Simulation summary

## SiO2 on the polar faces of Al0.25Ga0.75N, Al atom (bonded to 4 N at 1.89 to 1.92 Å; 5.6 Å from the defect's centre; 3.9 Å into the Al0.25Ga0.75N from the interface at the N face (000-1) of Al0.25Ga0.75N) at interstitial H (charge +1; 5.1 Å into the Al0.25Ga0.75N from the interface at the N face (000-1) of Al0.25Ga0.75N) in a stack
PBEsol ΔSCF on HSE06 geometries results
remark: atoms' shifts narrowly missed their lab check; one small model of the interface; the frozen core made Al's shifts 12% off in test molecules
final-state (screening) part of the Al 2p shift (relative to the mean line inside the Al0.25Ga0.75N without the defect): 0.02 eV